DFT results

VSi2/ZnO(0001); r2SCAN with HSE06 band edges (remark: this method failed its lab check); electron barrier: -0.72 eV; hole barrier: 3.22 eV
MoAl5/4H-SiC(000-1); r2SCAN with HSE06 band edges (remark: this method failed its lab check); electron barrier: 2.15 eV; hole barrier: 0.99 eV
P-3m1 HfTe2(0001)/F-43m AlAs(110); r2SCAN+rVV10 with HSE06 band edges (remark: this method failed a lab check: a barrier's change between two metals on one substrate); electron barrier: 1.07 eV; hole barrier: 0.91 eV
Pnma SrRuO3(100)/Ia-3 Gd2O3(110); r2SCAN+rVV10 with HSE06 band edges (remark: this method failed a lab check: a barrier's change between two metals on one substrate; 4f levels left out); electron barrier: 1.63 eV; hole barrier: 3.76 eV
Fddd TiGe2(111)/Cmcm SnSe(111); r2SCAN+rVV10 with HSE06 band edges (remark: this method failed a lab check: a barrier's change between two metals on one substrate); electron barrier: 0.08 eV; hole barrier: 0.40 eV
Fm-3m Co2MnSi(111)/R-3c Al2O3(0001); r2SCAN+rVV10 with HSE06 band edges (remark: this method failed a lab check: a barrier's change between two metals on one substrate); electron barrier: 3.21 eV; hole barrier: 4.98 eV
Fm-3m Pd(100)/Ia-3d Y3Al5O12(100); r2SCAN+rVV10 with HSE06 band edges (remark: this method failed a lab check: a barrier's change between two metals on one substrate); electron barrier: 2.96 eV; hole barrier: 3.28 eV
Er3Si5(0001)/Si(111) contact with B dopant atoms on interfacial Si sites, impurity sheet density 1.3×10¹⁴ cm⁻²; DFT (r2SCAN) (remark: another sort of site lies lower; an idealized interface; this method failed its lab check); electron barrier: 0.63 eV; hole barrier: 0.15 eV
I-4 Ni3P(101)/P4bm Ba2TiSi2O8(100); r2SCAN+rVV10 with HSE06 band edges (remark: this method failed a lab check: a barrier's change between two metals on one substrate); electron barrier: 1.64 eV; hole barrier: 4.22 eV
P4/nmm ZrSiS(001)/P42/mnm GeO2(100); r2SCAN+rVV10 with HSE06 band edges (remark: this method failed a lab check: a barrier's change between two metals on one substrate); electron barrier: -0.02 eV; hole barrier: 3.77 eV
R-3m LiPb(01-12)/Pmn21 AgCd2GaS4(100); r2SCAN+rVV10 with HSE06 band edges (remark: this method failed a lab check: a barrier's change between two metals on one substrate); electron barrier: 0.21 eV; hole barrier: 2.01 eV
I4/mcm W5Si3(110)/F-43m GaSb(110); r2SCAN+rVV10 with HSE06 band edges (remark: this method failed a lab check: a barrier's change between two metals on one substrate); electron barrier: 0.37 eV; hole barrier: 0.24 eV